1. aluminum nitride: hybrid DFT (HSE06) calculated smallest direct gap 5.377 eV; vs lab value: band gap 6.2 eV (wurtzite, 300 K, direct)